We ran transition-state theory on HSE06-D3(BJ)//r2SCAN+rVV10 (no better than guessing on published processes) on the initial uptake of SiHCl3 with no inhibitor on bare Si(100), with buckled dimers (p(2×2)) versus amorphous Al2O3 with 7.2 OH per nm² (precursor at 10 Pa) (remark: r2SCAN+rVV10 missed its lab check on sticking probabilities; first steps on ideal surfaces, not a film's selectivity; one patch of a glass that a learned potential made; the slab has a lower form; this approach missed its lab check on selectivity) and found that its log10 of the uptake rate on bare Si over that on Al2O3 (400 °C) is -1.5, its log10 of the uptake rate on bare Si over that on Al2O3 (500 °C) is -1.7 and its log10 of the uptake rate on bare Si over that on Al2O3 (600 °C) is -2.0.